Calculated properties

C₁₀H₂₂MnN₄O₁₆P₄ (space group P1̄) by rev-vdW-DF2+U -> net magnetic moment 0.09 μB/atom
CoPt₂Ni₅ (space group I4/mmm) by MS0 -> net magnetic moment 0.78 μB/atom
Na₂LiFeH₆ (space group P3̄m1), spiral magnetic structure, 120° turn angle by LDA -> net magnetic moment 0.00 μB/atom
Co₃GeO₄ (space group I4̄2m) by LDA -> net magnetic moment 0.90 μB/atom
Sc2FeCo3 (space group R-3m) by LDA -> net magnetic moment 0.34 μB/atom
NiO (nickel(II) oxide) (space group I4/mmm) by PBEsol (remark: not the ground state) -> net magnetic moment 0.60 μB/atom
CoNi₂Pd₃ (space group R32) by OFR2 -> net magnetic moment 0.73 μB/atom
TiCoGe (space group P6̄2m) by PBEsol+SOC (remark: doubtful: the result may owe much to the strain of another method's geometry) -> net magnetic moment 0.12 μB/atom
O (oxygen) (space group R3̄m), P = 1.5 GPa by LC-ωPBE -> net magnetic moment 1.00 μB/atom
Mn₂Fe₂Pd₃ (space group Imm2) by PBEsol (remark: doubtful) -> net magnetic moment 0.12 μB/atom
Mn₂IrCo₂PdGa₂ (space group P4̄m2) by PBEsol -> net magnetic moment 1.13 μB/atom
CrMn₂Co (space group Fm3̄m) by LDA (remark: doubtful) -> net magnetic moment 1.15 μB/atom
Fe3Al (space group Fm-3m), -2.4% uniaxial strain along [111] by HSE06 (remark: doubtful: the cells may be in different spin or electronic states, so their differences needn't come from the stated change) -> net magnetic moment 2.07 μB/atom; vs experiment: unstrained Fe3Al (Fm-3m): saturation moment per atom 1.3 μB
ReTe2 (space group P-6m2), on the lattice of WTe2 by rev-vdW-DF2 (remark: doubtful) -> net magnetic moment 0.23 μB/atom
BaFeTeO₆ (space group P312) by HSE06 -> net magnetic moment 0.22 μB/atom
Co₈NiPd (space group P3m1) by rMS-RPBEl -> net magnetic moment 1.50 μB/atom
BaMn₂Al₂ (space group I4/mmm), constrained to the BaMn₂Sn₂ lattice by r²SCAN -> net magnetic moment 0.00 μB/atom
MnCdNi₂ (space group I4/mmm) by HSE06 -> net magnetic moment 0.00 μB/atom
TiAu₂In (space group P4/mmm) by HSE06 -> net magnetic moment 0.25 μB/atom
CoGeO₃ (cobalt metagermanate) (space group R32), FM ordering by LDA+U -> net magnetic moment 0.60 μB/atom
Pu2SOF2 (space group I222) by r²SCAN -> net magnetic moment 1.67 μB/atom
La₂FeCoO₆ (space group R3̄), -0.75% uniaxial deformation along [0001] by BLYP -> net magnetic moment 0.50 μB/atom
Ca₂IrGaO₆ (space group C2/m) by r²SCAN -> net magnetic moment 0.20 μB/atom
Ru₄Co₂PdNi (space group Amm2), constrained to the Fe₄Co₂PdNi lattice by r²SCAN (remark: doubtful: it relaxed to a cell whose proportions differ from the given one's by over 8%) -> net magnetic moment 0.54 μB/atom